DFT results

Task: estimate the r2SCAN result for the AlMg₁₅ (101̄1) surface (P6̄m2, #187).
Answer: surface energy σ 0.71 J/m²

Task: estimate the r2SCAN result for the CdOsSc₂ (110) surface (Fm3̄m, #225).
Answer: surface energy σ 1.54 J/m²

Q: What does r2SCAN+rVV10 give for the RuTa₄ (100) surface (I4/m, #87)?
A: The surface energy σ is 3.27 J/m².

Task: estimate the r2SCAN+rVV10 result for the AuZr (101) surface (P4/mmm, #123).
Answer: surface energy σ 1.80 J/m²

Task: estimate the r2SCAN result for the PtNb₃₆Si₂₃ (011) surface (Pmm2, #25).
Answer: surface energy σ 2.23 J/m²

Q: What does r2SCAN+rVV10 give for the (01-15) surface of HgCdTe2 (R3m) (remark: may be polar)?
A: The surface energy σ is 0.39 J/m².

Q: What does r2SCAN give for the IrMoTi₂ (211) surface (Fm3̄m, #225)?
A: The surface energy σ is 2.85 J/m².

Task: estimate the r2SCAN result for the TiAgLiF₆ (011̄1) surface (P321, #150) (remark: perhaps lowered by a distortion).
Answer: surface energy σ 0.29 J/m²

Task: estimate the r2SCAN+rVV10 result for the Na₂CN₂ (001) surface (C2/m, #12).
Answer: surface energy σ 0.49 J/m²

Q: What does r2SCAN+rVV10 give for the AlY₃S₆ (021) surface (Cmc2₁, #36)?
A: The surface energy σ is 0.80 J/m².

Q: What does r2SCAN+rVV10 give for the LaGeBi (010) surface (Cmcm, #63)?
A: The surface energy σ is 0.92 J/m².

Task: estimate the r2SCAN result for the G-phase Ni₁₆Zr₆Si₇ (100) surface (treated as non-magnetic).
Answer: surface energy σ 2.48 J/m²

Task: estimate the r2SCAN+rVV10 result for the cubic ZrSrO₃ (210) surface (Pm3̄m, #221).
Answer: surface energy σ 1.52 J/m²

Q: What does r2SCAN give for the Ta₃YN₆ (001) surface (P2₁/m, #11) (remark: may be polar)?
A: The surface energy σ is 1.40 J/m².

Task: estimate the LDA result for the (20-1) surface of Y6C2N (C2/m).
Answer: surface energy σ 0.91 J/m²

Q: What does r2SCAN+rVV10 give for the (11-2) surface of NbS2Br2 (C2/m)?
A: The surface energy σ is 0.26 J/m².